| compound | symmetry | functional | volume [Å³ per atom] |
|---|---|---|---|
| C32H16F12N6O4S8Zn | P-1 | r2SCAN+rVV10 | 12.1 |